SrHg4F10 in I4/m by HSE => calculated smallest valence-to-conduction band separation at the same k-point 3.49 eV, calculated E$_{gap}$ with SO coupling 3.20 eV, calculated SOC-corrected minimum direct gap 3.20 eV